{"formula": "isolated Nb adatom on C40-phase NbSi₂(11-20) with mixed Nb/Si termination", "case": "ideal cut, lowest-energy termination", "xc": "GGA-PBEsol", "remark": "the same calculation in r2SCAN missed its lab check on pure metals' adatoms; a lower path may exist; may not be converged with the cell's size; this ideal face wouldn't be stable in equilibrium", "migration barrier parallel to [001] [eV]": 3.17, "total activation energy of diffusion (E_form + E_mig) in the [001] direction, stoichiometric crystal at 300 °C [eV]": 4.50, "saddle-point energy for migration along [001] relative to the path's lowest metastable state [eV]": 1.88}
{"formula": "amorphous InGaZnO₄", "case": "O atom (bonded to 1 In, 1 Ga and 2 Zn; 3.37 Å from the defect) at an O vacancy (charge 0; the missing O was bonded to 1 In, 1 Ga and 1 Zn; nearest metals In at 1.4 Å, Ga at 1.6 Å, Zn at 2.3 Å, Zn at 2.8 Å and Zn at 3.0 Å)", "xc": "HSE06 on r²SCAN geometries", "remark": "such values missed their lab check; a learned potential made the glass", "¹⁷O QCC (C_Q) [MHz]": -1.48}
{"formula": "amorphous mixed oxide of indium, gallium and zinc in the atomic proportions 4:2:3", "case": "O atom (bonded to 2 In and 2 Zn at 1.92 to 2.20 Å), defect-free, quenched sample 1", "xc": "r²SCAN", "remark": "such values missed their lab check; a learned potential made the glass", "¹⁷O QCC (C_Q) [MHz]": 2.90, "EFG tensor asymmetry": 0.33}
{"formula": "As substituting for Si at the Σ7 (321)[-111] symmetric tilt grain boundary in diamond-cubic Si", "case": "substituting for Si 1.3 Å from the boundary plane, charge 0, one solute atom per 1.66 nm²", "xc": "r²SCAN", "remark": "not checked against measurements; a carrier is delocalized, so it depends on the cell's size", "ΔE_seg (bulk Si substitutional reference, negative = exothermic segregation) [eV]": -0.46}
{"formula": "asymmetric 73° grain boundary (-1 0 4)/(2 0 1) in D022 Al3Ti", "xc": "r²SCAN", "excess volume per unit area [angstrom]": 0.23, "smallest distance between two Al atoms [angstrom]": 2.50, "nearest-neighbor Al-Ti distance (shortest) [angstrom]": 2.62, "smallest distance between two Ti atoms [angstrom]": 3.35}
{"formula": "clean (110) surface of tungsten", "case": "reaction SiH2I2 → SiH2I* + I* at a full inhibitor layer of (dimethylamino)trimethylsilane (bound by SiMe3(NMe2) → SiC5H14N* + ½ H2; 2.0 per nm²), 1.48 nm² cell, gas at 10 Pa", "xc": "transition-state theory on optB88-vdW//r²SCAN+rVV10", "remark": "not checked against measurements; from a constrained structure, not a true saddle; other bonds change too; the inhibitors move aside, over an unknown barrier; the top may be a constrained point on the way into the layer; with estimated vibrations", "log₁₀ of the net reaction rate per surface site (s⁻¹) at 250 °C, side reactions ignored": -4.1, "log₁₀ of the net reaction rate per surface site (s⁻¹) at 400 °C, side reactions ignored": -3.4, "log₁₀ of the net reaction rate per surface site (s⁻¹) at 550 °C, side reactions ignored": -2.9}
{"formula": "isolated Li⁰–Lu⁰ atom pair", "case": "lowest electronic state found, spin-unrestricted", "xc": "scalar-relativistic PBE0", "remark": "unlike r2SCAN's", "net unpaired electron count at an internuclear distance of 0.35 Å": 2}
{"formula": "the reaction H2* + O* → OH* + H* on Mo(111)", "xc": "r²SCAN+rVV10//rev-vdW-DF2", "remark": "not checked against measurements", "reaction energy at infinite separation of the adsorbed species [eV]": -0.41}
{"formula": "YF3(010)", "case": "reaction Y* + 3 F* + 2 H(Me2amd)(g) → Y vacancy + YF(Me2amd)2(g) + 2 HF(g) (Me2amd = N,N'-dimethylacetamidinate) at a top Y atom (originally bonded to 8 F), 1.66 nm² cell", "xc": "rev-vdW-DF2//r²SCAN+rVV10", "remark": "r2SCAN+rVV10 missed its lab check on which materials etch", "ΔE_overall per atom removed [eV]": 6.07}
{"formula": "F_O in a-In₂O₃", "case": "at an O site originally bonded to In at 2.07 Å, In at 2.08 Å, In at 2.14 Å", "xc": "r²SCAN", "remark": "a learned potential made the glass; not checked against measurements; one site in one model", "reaction energy for filling the oxygen vacancy with ½F₂ (charge state 0 → +1, Fermi level at the CBM, negative if favorable) [eV]": -5.46, "reaction energy for filling the oxygen vacancy with ½F₂ (charge state +2 → +1, Fermi level at the CBM, negative if favorable) [eV]": -4.09}
{"formula": "Si₄₆N₃₂C₂₆H₂₈ model of a-SiCN:H at 21 at% H", "case": "reaction Si-H + HF → Si-F + H2 of one molecule with one Si-H bond, at one 1.49 Å bond picked for a low transition state, with the attacked Si bonded to 1 H, 1 N and 2 C, and the leaving H to 1 Si, in the product", "xc": "r²SCAN+rVV10", "remark": "the glass is a bond-switching model; other bonds change too", "r(Si_attacked–F_molecule) [angstrom]": 1.70}
{"formula": "gas-phase dissociation Ni(EtCp)(OH) → Ni(OH) + EtCp", "xc": "r²SCAN-D4//ωB97X-D3(BJ)", "remark": "not checked against measurements", "bond cleavage energy at 0 K [eV]": 3.63}
{"formula": "amorphous GaZnO_x (Ga/Zn = 1/2)", "case": "Zn atom (neighbours O at 1.93, 1.95 and 2.00 Å; H at 1.69 Å; nearest metal Zn at 3.02 Å; 1.69 Å from the defect) at interstitial H (charge 0; as H on metal; nearest metals Zn at 1.6 Å, Zn at 1.7 Å, Ga at 2.6 Å, Zn at 2.7 Å and Zn at 2.9 Å)", "xc": "LAK on r²SCAN geometries", "remark": "a learned potential made the glass; the structure isn't a minimum in HSE06; the isotropic part lacks core polarization; this form is never the stable one in HSE06", "⁶⁷Zn isotropic hf coupling [MHz]": -16.5, "principal ⁶⁷Zn hyperfine coupling constant of smallest magnitude [MHz]": -6.5, "intermediate-magnitude principal component of the zinc-67 hyperfine interaction [MHz]": -17.8, "largest-magnitude principal value of the ⁶⁷Zn hyperfine tensor [MHz]": -25.1}
{"formula": "YCu₂Si₂ (yttrium copper silicide)", "sg": "#139", "case": "averaged over orientations, single crystal with fully diffuse surfaces", "xc": "RPBE + a Boltzmann size-effect model", "remark": "not checked against measurements; its bulk resistivity comes from a calculation that missed its lab check", "295 K resistivity of a square nanowire, 5 nm × 5 nm cross-section [uOhm cm]": 42.7, "295 K resistivity of a square nanowire, 10 nm × 10 nm cross-section [uOhm cm]": 26.7, "295 K resistivity of a square nanowire, 20 nm × 20 nm cross-section [uOhm cm]": 18.5, "295 K resistivity of a square nanowire, 50 nm × 50 nm cross-section [uOhm cm]": 13.6}
{"formula": "freestanding (101)-oriented tetragonal Hf₀.₅Zr₀.₅O₂ (P42/nmc) thin film with a thickness of 5 cation layers", "case": "indexed on a 3.6 × 3.6 × 5.2 Å cell, Hf and Zr in alternate planes, with 1 × (O replaced by 2 Cl) on each face per 45 Å² cell", "xc": "one-shot HSE06 on r²SCAN+rVV10 orbitals and geometries", "remark": "not checked against measurements", "surface energy (mean of both faces, relative to the crystal and free HCl and H2O at 0 K) [J/m²]": 0.46, "E − E_ref (ref.: bulk monoclinic P21/c with isolated HCl and H₂O at 0 K) [meV per cation]": 255.4, "polymorph energy of the bulk from which the slab was cut, measured from the monoclinic (P21/c) bulk [meV per cation]": 125.9, "oxygen-to-chlorine substitution energy of the bare film per O replaced by 2 Cl (reactant HCl, byproduct H₂O, negative if favorable) [eV]": -2.025, "ionisation energy minus that of the adsorbate-free film (taken from the bulk valence band edge, mean of both sides) [eV]": 1.09}
{"formula": "gas-phase dissociative electron attachment e⁻ + TiCpCl → TiCl + Cp⁻", "xc": "CCSD(T)//ωB97X-D3(BJ)", "remark": "not checked against measurements", "minimum energy thermochemically required for the reaction at 0 K [eV]": 3.07}
{"formula": "free sheet of graphene", "case": "one impact of a neutral 35 eV Ar atom, incident along the normal, on a line that passes 1.10 Å from C at the top and 1.11 Å from C at the top, slab at 0 K, depths below the host's highest atom, negative above it", "xc": "r²SCAN molecular dynamics", "remark": "one trajectory, not a mean", "depth coordinate of the projectile at time 1 fs [angstrom]": -3.22, "depth coordinate of the projectile at time 6 fs [angstrom]": -2.57, "depth coordinate of the projectile at time 11.1 fs [angstrom]": -1.92, "depth coordinate of the projectile at time 16.7 fs [angstrom]": -1.29, "depth coordinate of the projectile at time 19.5 fs [angstrom]": -1.04, "depth coordinate of the projectile at time 27.1 fs [angstrom]": -0.63}
{"formula": "a-TiO₂ (4.1 OH/nm²)", "case": "tetrakis(dimethylamido)hafnium adsorbed on a full inhibitor layer of butanethiol (bound by BuSH + OH* → C4H9S* + H2O; 2.7 per nm²), 1.46 nm² cell, gas at 10 Pa", "xc": "transition-state theory on optB88-vdW//r²SCAN+rVV10", "remark": "not checked against measurements; one patch of a glass that a learned potential made; with estimated vibrations", "log10 of the equilibrium fractional coverage by the intact molecule at 250 °C, ignoring reactions": -0.4}
{"formula": "α-quartz SiO2(0001) with 9.7 geminal silanols per nm²", "case": "Zr atom (in C8H25N4Zr; bonded to 4 N, and to O of the surface) of reacted Zr(NMe2)4 (turned into C8H25N4Zr (with H from the slab, on O)), coverage 0.70 per nm²", "xc": "HSE06 ΔSCF on r²SCAN+rVV10 geometries", "remark": "not checked against measurements; other products may be lower; less sure for a transition metal in a compound", "core-level Zr 3d5/2 binding-energy shift (relative to Zr bonded to 4 N in gaseous Zr(NMe2)4) [eV]": 0.39}
{"formula": "baddeleyite-type HfO₂", "case": "vacant O site complexed with Ti substituting for Hf, charge +1, spin 1/2, on the O site with 3 Hf at a mean 2.08 Å, about C1 symmetry, nucleus: O with 2 Hf at 2.00 to 2.10 Å and 1 Ti at 2.11 Å, 2.11 Å from the atom with the most spin", "xc": "HSE", "¹⁷O A-tensor eigenvalue of smallest magnitude [MHz]": -0.95, "¹⁷O HFC principal value Aii (second largest in magnitude) [MHz]": 4.89, "¹⁷O A-tensor eigenvalue of largest magnitude [MHz]": 7.36, "core-polarization contribution to the ¹⁷O isotropic hyperfine coupling constant [MHz]": -0.56}
{"formula": "HfO2/SiO2 on Si0.75Ge0.25(001) strained to Si", "case": "O atom (bonded to 2 Si at 1.60 to 1.68 Å with an angle of 147°; 2.6 Å from the defect's centre; at the Si0.75Ge0.25/SiO2 interface at the channel's upper face) at interstitial H (charge +1; 0.9 Å into the Si0.75Ge0.25 from the Si0.75Ge0.25/SiO2 interface at the channel's upper face) in a stack", "xc": "HSE", "remark": "one small model of the interface; the alloy is an ordered stand-in", "ground-state O partial charge from intrinsic atomic orbitals [e]": -0.88}
{"formula": "cubic ZnSe", "case": "Au substituting for Zn", "xc": "r²SCAN", "dNN(Au–Se) at q = 0 [angstrom]": 2.53, "magnitude of the Au displacement from its lattice site for defect charge 0 [angstrom]": 0.11, "dNN(Au–Se) at q = -1 [angstrom]": 2.49, "magnitude of the Au displacement from its lattice site for defect charge -1 [angstrom]": 0.38}
{"formula": "the gas-phase reaction Cu(OMe) → Cu + OMe", "xc": "a collision-limit estimate on PBE0-D3(BJ)", "remark": "not checked against measurements", "upper-bound log10 k(p→∞) at 200 °C, with k in s⁻¹": -8.4, "upper-bound log10 k(p→∞) at 300 °C, with k in s⁻¹": -4.2, "upper-bound log10 k(p→∞) at 400 °C, with k in s⁻¹": -1.2}
{"formula": "Si-N cleavage reaction in the SiN_x wet etch by aqueous H₃PO₄ (model cluster Si(NH₂)₂F-N(SiH₃)₂)", "case": "3 further explicit waters, etchant at 1 mol/L, associative path", "xc": "r²SCAN-D4/SMD//B3LYP-D4", "remark": "this method missed its lab check; the change with temperature is unreliable; probably overstates the barrier, as another protonated group would leave first; ωB97M-V's Si-N barriers are far below those from measured etch rates", "per-bond log10 TST rate (rate in s⁻¹) for 1 M etchant at T = 80 °C": 7.7, "per-bond log10 TST rate (rate in s⁻¹) for 1 M etchant at T = 160 °C": 6.9}